Simulation summary

HSE06 on r2SCAN geometries predicts that an In atom (with a share of the trapped electrons; neighbours O at 2.11, 2.16, 2.36, 2.38 and 2.50 Å; nearest metal In at 2.90 Å; 2.1 Å from the defect) at an O vacancy (charge 0; the missing O was bonded to 3 In; nearest metals In at 1.7 Å, In at 2.1 Å, In at 2.5 Å, In at 3.1 Å and In at 3.1 Å) in amorphous In-Ga-Zn oxide (In:Ga:Zn = 4:1:1) (remark: such values missed their lab check, which had only other elements; a learned potential made the glass; it may ionize in a larger cell) has a ¹¹⁵In NMR quadrupolar coupling parameter C_Q of 241 MHz and a quadrupolar asymmetry parameter ηQ of 0.66. HSE06 on r2SCAN geometries gives an In atom (with a share of the trapped electrons; neighbours O at 2.12, 2.23, 2.36 and 2.37 Å; nearest metal Zn at 2.66 Å; 3.88 Å from the defect) at an O vacancy with one H 6.0 Å away (charge -1; as H on metal; the missing O was bonded to 1 In and 2 Ga; the metals nearest to the vacant site are In at 2.0 Å, Zn at 2.3 Å, Ga at 2.5 Å, Ga at 3.0 Å and In at 3.1 Å) in amorphous In-Ga-Zn oxide (In:Ga:Zn = 2:3:1) (remark: such values missed their lab check, which had only other elements; a learned potential made the glass; it may ionize in a larger cell; metals trap two of the electrons, and in HSE06 such forms are almost never as stable as charge +1) a ¹¹⁵In NMR quadrupolar coupling parameter C_Q of -242 MHz and a quadrupolar asymmetry parameter ηQ of 0.62. DFT-r2SCAN predicts that an In atom (bonded to 6 O; 3.40 Å from the defect) at an O vacancy holding one H (charge -1; as H on metal; the missing O was bonded to 4 Zn; nearest metals Zn at 1.6 Å, Zn at 1.6 Å, Zn at 1.8 Å, Zn at 2.1 Å and Zn at 3.3 Å) in amorphous In-Zn-O with In:Zn = 1:2 (remark: such values missed their lab check, which had only other elements; a learned potential made the glass; it may ionize in a larger cell; metals trap two of the electrons, and in HSE06 such forms are almost never as stable as charge +1) has a ¹¹⁵In NMR quadrupolar coupling parameter C_Q of -62 MHz and a quadrupolar asymmetry parameter ηQ of 0.35. LAK on r2SCAN geometries predicts that an In atom (bonded to 6 O at 2.11 to 2.29 Å) in amorphous In-Ga oxide (In:Ga = 2:1) (defect-free, quenched sample 6) (remark: such values missed their lab check, which had only other elements; a learned potential made the glass) has a ¹¹⁵In NMR quadrupolar coupling parameter C_Q of -203 MHz. LAK on r2SCAN geometries predicts that an In atom (bonded to 5 O; to 6 O without the defect; 3.24 Å from the defect) at interstitial H (charge -1; as a hydroxyl; nearest metals Zn at 2.6 Å, In at 2.7 Å, In at 3.0 Å, In at 3.1 Å and In at 3.1 Å) in amorphous phase of In-Ga-Zn-O with 2:1:1 cation stoichiometry (remark: such values missed their lab check, which had only other elements; a learned potential made the glass; metals trap two of the electrons, and in HSE06 such forms are almost never as stable as charge +1; includes a lasting rearrangement of the glass) has a ¹¹⁵In NMR quadrupolar coupling parameter C_Q of 308 MHz. DFT-r2SCAN gives an In atom (neighbours O at 2.08, 2.16, 2.17, 2.17, 2.32 and 2.32 Å; nearest metal Ga at 3.02 Å; 3.78 Å from the defect) at interstitial H (charge +1; as a hydroxyl; nearest metals In at 2.4 Å, Ga at 2.4 Å, Ga at 2.5 Å, In at 2.6 Å and In at 3.8 Å) in amorphous In-Ga-O with In:Ga = 1:1 (remark: such values missed their lab check, which had only other elements; a learned potential made the glass) a ¹¹⁵In NMR quadrupolar coupling parameter C_Q of -173 MHz and a quadrupolar asymmetry parameter ηQ of 0.32. HSE06 on r2SCAN geometries gives an In atom (bonded to 4 O; 3.02 Å from the defect) at an O vacancy holding two H (charge +2; as one H on metal and a hydroxyl; the missing O was bonded to 4 Zn; nearest metals Zn at 1.8 Å, Zn at 2.1 Å, Zn at 2.7 Å, Zn at 2.9 Å and Ga at 3.5 Å) in amorphous phase of In-Ga-Zn-O with 1:3:6 cation stoichiometry (remark: such values missed their lab check, which had only other elements; a learned potential made the glass; the sign means little, as η is near 1) a ¹¹⁵In NMR quadrupolar coupling parameter C_Q of -323 MHz. DFT-r2SCAN gives an In atom (bonded to 6 O; 3.68 Å from the defect) at an O vacancy holding one H (charge -1; as H on metal; the missing O was bonded to 2 In and 1 Ga; nearest metals Ga at 1.6 Å, In at 1.7 Å, In at 2.4 Å, Zn at 3.3 Å and Zn at 3.7 Å) in amorphous phase of In-Ga-Zn-O with 5:1:6 cation stoichiometry (remark: such values missed their lab check, which had only other elements; a learned potential made the glass; it may ionize in a larger cell; metals trap two of the electrons, and in HSE06 such forms are almost never as stable as charge +1) a ¹¹⁵In NMR quadrupolar coupling parameter C_Q of -206 MHz and a quadrupolar asymmetry parameter ηQ of 0.59. HSE06 on r2SCAN geometries predicts that an In atom (bonded to 5 O; 3.82 Å from the defect) at interstitial H (charge +1; as a hydroxyl; nearest metals Zn at 2.5 Å, In at 2.6 Å, In at 2.7 Å, In at 2.9 Å and In at 3.1 Å) in amorphous In-Zn-O with In:Zn = 5:1 (remark: such values missed their lab check, which had only other elements; a learned potential made the glass) has a ¹¹⁵In NMR quadrupolar coupling parameter C_Q of 168 MHz. HSE06 on r2SCAN geometries predicts that an In atom (bonded to 6 O; 3.49 Å from the defect) at an O vacancy holding one H (charge -1; as H on metal; the missing O was bonded to 2 In and 1 Ga; nearest metals In at 1.9 Å, In at 2.1 Å, Ga at 2.4 Å, Ga at 3.3 Å and Ga at 3.4 Å) in amorphous phase of In-Ga-Zn-O with 3:2:1 cation stoichiometry (remark: such values missed their lab check, which had only other elements; a learned potential made the glass; it may ionize in a larger cell; metals trap two of the electrons, and in HSE06 such forms are almost never as stable as charge +1) has a ¹¹⁵In NMR quadrupolar coupling parameter C_Q of -313 MHz. DFT-r2SCAN predicts that an In atom (with a share of the trapped electrons; neighbours O at 2.11, 2.17 and 2.18 Å; nearest metal In at 2.99 Å; 1.66 Å from the defect) at an O vacancy (charge 0; the missing O was bonded to 4 In; nearest metals In at 1.7 Å, In at 2.4 Å, In at 2.5 Å, In at 2.8 Å and Zn at 3.7 Å) in amorphous In-Zn-O with In:Zn = 2:1 (remark: such values missed their lab check, which had only other elements; a learned potential made the glass; includes a lasting rearrangement of the glass; the sign means little, as η is near 1) has a ¹¹⁵In NMR quadrupolar coupling parameter C_Q of -294 MHz and a quadrupolar asymmetry parameter ηQ of 0.90. HSE06 on r2SCAN geometries gives an In atom (bonded to 5 O; to 6 O without the defect; 2.73 Å from the defect) at an O vacancy (charge +2; the missing O was bonded to 2 In, 1 Ga and 1 Zn; nearest metals Ga at 1.6 Å, Zn at 1.9 Å, In at 2.5 Å, In at 2.7 Å and In at 3.3 Å) in amorphous phase of In-Ga-Zn-O with 2:1:2 cation stoichiometry (remark: such values missed their lab check, which had only other elements; a learned potential made the glass; includes a lasting rearrangement of the glass) a ¹¹⁵In NMR quadrupolar coupling parameter C_Q of -188 MHz. r2SCAN with semicore states predicts that an In atom (bonded to 6 O at 2.12 to 2.29 Å) in amorphous phase of In-Ga-Zn-O with 2:1:3 cation stoichiometry (melt-quench model no. 4, without defects) (remark: such values missed their lab check, which had only other elements; a learned potential made the glass) has a ¹¹⁵In NMR quadrupolar coupling parameter C_Q of -150 MHz. LAK on r2SCAN geometries gives an In atom (bonded to 6 O at 2.10 to 2.35 Å) in glassy In2O3 (melt-quench model no. 7, without defects) (remark: such values missed their lab check, which had only other elements; a learned potential made the glass) a ¹¹⁵In NMR quadrupolar coupling parameter C_Q of -231 MHz. LAK on r2SCAN geometries gives an In atom (with a share of the trapped electrons; neighbours O at 2.09, 2.09, 2.29 and 2.30 Å; nearest metal In at 2.84 Å; 2.01 Å from the defect) at an O vacancy holding one H (charge -1; as H on metal; the missing O was bonded to 2 In and 2 Zn; nearest metals In at 1.6 Å, In at 2.0 Å, Zn at 2.1 Å, Zn at 3.2 Å and Zn at 3.5 Å) in amorphous phase of In-Ga-Zn-O with 5:1:3 cation stoichiometry (remark: such values missed their lab check, which had only other elements; a learned potential made the glass; metals trap two of the electrons, and in HSE06 such forms are almost never as stable as charge +1) a ¹¹⁵In NMR quadrupolar coupling parameter C_Q of -328 MHz and a quadrupolar asymmetry parameter ηQ of 0.45. HSE06 on r2SCAN geometries gives an In atom (bonded to 5 O; to 6 O without the defect; 2.43 Å from the defect) at interstitial H (charge -1; as a hydroxyl; nearest metals Ga at 2.3 Å, In at 2.4 Å, Ga at 2.6 Å, In at 2.6 Å and In at 3.4 Å) in amorphous In-Ga oxide (In:Ga = 3:1) (remark: such values missed their lab check, which had only other elements; a learned potential made the glass; it may ionize in a larger cell; metals trap two of the electrons, and in HSE06 such forms are almost never as stable as charge +1) a ¹¹⁵In NMR quadrupolar coupling parameter C_Q of 328 MHz. DFT-r2SCAN predicts that an In atom (bonded to 6 O; 3.71 Å from the defect) at interstitial H (charge -1; as H on metal; nearest metals In at 1.8 Å, Ga at 2.3 Å, In at 2.9 Å, In at 2.9 Å and In at 3.7 Å) in amorphous phase of In-Ga-Zn-O with 10:1:1 cation stoichiometry (remark: such values missed their lab check, which had only other elements; a learned potential made the glass; usually not the lowest form at this charge) has a ¹¹⁵In NMR quadrupolar coupling parameter C_Q of 387 MHz and a quadrupolar asymmetry parameter ηQ of 0.21. LAK on r2SCAN geometries predicts that an In atom (with a share of the trapped electrons; neighbours O at 2.12, 2.14, 2.17 and 2.29 Å; nearest metal Ga at 2.66 Å; 1.8 Å from the defect) at an O vacancy (charge 0; the missing O was bonded to 1 In and 2 Ga; nearest metals Ga at 1.5 Å, In at 1.8 Å, Ga at 2.3 Å, Ga at 3.2 Å and Ga at 3.4 Å) in amorphous In-Ga-O with In:Ga = 1:5 (remark: such values missed their lab check, which had only other elements; a learned potential made the glass) has a ¹¹⁵In NMR quadrupolar coupling parameter C_Q of 378 MHz and a quadrupolar asymmetry parameter ηQ of 0.50. DFT-r2SCAN predicts that an In atom (bonded to 6 O; 3.93 Å from the defect) at an O vacancy (charge 0; the missing O was bonded to 2 Ga; nearest metals Ga at 1.7 Å, Ga at 1.7 Å, Zn at 2.7 Å, Ga at 2.9 Å and Zn at 3.1 Å) in amorphous phase of In-Ga-Zn-O with 1:4:1 cation stoichiometry (remark: such values missed their lab check, which had only other elements; a learned potential made the glass) has a ¹¹⁵In NMR quadrupolar coupling parameter C_Q of 105 MHz and a quadrupolar asymmetry parameter ηQ of 0.71. HSE06 on r2SCAN geometries predicts that an In atom (bonded to 6 O; 2.66 Å from the defect) at interstitial H (charge -1; as a hydroxyl; nearest metals Ga at 2.5 Å, In at 2.7 Å, Ga at 3.1 Å, In at 3.2 Å and Ga at 3.2 Å) in amorphous In-Ga oxide (In:Ga = 1:2) (remark: such values missed their lab check, which had only other elements; a learned potential made the glass; the structure isn't a minimum in HSE06; metals trap two of the electrons, and in HSE06 such forms are almost never as stable as charge +1; includes a lasting rearrangement of the glass) has a ¹¹⁵In NMR quadrupolar coupling parameter C_Q of -206 MHz. DFT-r2SCAN predicts that an In atom (bonded to 6 O; 3.62 Å from the defect) at an O vacancy holding one H (charge -1; as H on metal; the missing O was bonded to 2 Ga and 1 Zn; nearest metals Ga at 1.6 Å, Zn at 1.7 Å, Ga at 1.9 Å, Ga at 2.9 Å and Zn at 3.4 Å) in amorphous phase of In-Ga-Zn-O with 1:3:2 cation stoichiometry (remark: such values missed their lab check, which had only other elements; a learned potential made the glass; it may ionize in a larger cell; metals trap two of the electrons, and in HSE06 such forms are almost never as stable as charge +1) has a ¹¹⁵In NMR quadrupolar coupling parameter C_Q of 126 MHz and a quadrupolar asymmetry parameter ηQ of 0.59. DFT-r2SCAN gives an In atom (bonded to 6 O; 2.95 Å from the defect) at interstitial H (charge +1; as a hydroxyl; nearest metals Zn at 2.5 Å, Zn at 2.5 Å, In at 2.7 Å, In at 3.0 Å and In at 3.0 Å) in amorphous In-Zn-O with In:Zn = 1:1 (remark: such values missed their lab check, which had only other elements; a learned potential made the glass) a ¹¹⁵In NMR quadrupolar coupling parameter C_Q of -176 MHz and a quadrupolar asymmetry parameter ηQ of 0.55. r2SCAN with semicore states predicts that an In atom (bonded to 6 O at 2.12 to 2.53 Å) in amorphous phase of In-Ga-Zn-O with 3:1:1 cation stoichiometry (melt-quench model no. 7, without defects) (remark: such values missed their lab check, which had only other elements; a learned potential made the glass) has a ¹¹⁵In NMR quadrupolar coupling parameter C_Q of 222 MHz. LAK on r2SCAN geometries gives an In atom (bonded to 6 O; 3.72 Å from the defect) at an O vacancy holding one H (charge -1; as H on metal; the missing O was bonded to 1 In and 3 Zn; nearest metals Zn at 1.7 Å, In at 1.8 Å, Zn at 2.2 Å, Zn at 2.5 Å and Zn at 3.5 Å) in amorphous phase of In-Ga-Zn-O with 1:1:2 cation stoichiometry (remark: such values missed their lab check, which had only other elements; a learned potential made the glass; it may ionize in a larger cell; metals trap two of the electrons, and in HSE06 such forms are almost never as stable as charge +1) a ¹¹⁵In NMR quadrupolar coupling parameter C_Q of -325 MHz.